| formula | symmetry | system | functional | remark | result |
|---|---|---|---|---|---|
| monoclinic CdHg₅Se₆ | C2, no. 5 | - | PBE | - | D_calc 7.694 g cm⁻³; average distance from each atom to its closest neighbor 2.550 angstrom; a-axis lattice constant 20.85 angstrom; b-axis lattice constant 4.634 angstrom; unit-cell parameter c 7.419 angstrom; angle between the a and c axes of the conventional cell 106.8 deg |
| monoclinic Ga₂Al₂N₃As | Cm, no. 8 | - | r²SCAN | - | electronic DOS in a window of about ±0.2 eV centered on the Fermi energy 0.046 states/eV per atom |
| orthorhombic WGeO₄ | Pnna, no. 52 | ε_biax = +0.5% in the (010) plane | PBE | - | electron effective mass 2.07 m0 |
| chloromagnesite (magnesium chloride) | - | - | PBE+D3(BJ) | - | isotropic shear modulus μ (Hill approximation) 13.02 GPa; isotropic Young's modulus in the Voigt–Reuss–Hill (VRH) scheme 32.79 GPa; stiffness matrix element C11 72.99 GPa; stiffness matrix element C12 18.58 GPa; stiffness matrix element C13 7.59 GPa |
| cubic Li₃SbTe₄ | Pm-3m, no. 221 | - | PBEsol | - | formation energy per atom -0.29 eV/atom |
| AuCu3-type LaPb₃ | - | - | PBE+D3 | - | electronic DOS in a window of about ±0.2 eV centered on the Fermi energy 0.625 states/eV per atom; isotropic shear modulus μ (Hill approximation) 20.60 GPa; isotropic Young's modulus in the Voigt–Reuss–Hill (VRH) scheme 54.31 GPa; stiffness matrix element C11 68.11 GPa; stiffness matrix element C12 40.66 GPa; stiffness matrix element C44 27.04 GPa |
| Zn2SSe | P3m1 | - | PBEsol | - | hole effective mass (harmonic mean over directions) 0.333 m0 |
| orthorhombic ordered Ga₀.₅Al₀.₅P₀.₅Sb₀.₅ | Pmm2, no. 25 | - | PBE0 | doubtful: the step to a band edge, which was taken from another method's bands, may not hold here | theoretical VBM–CBM gap 1.46 eV |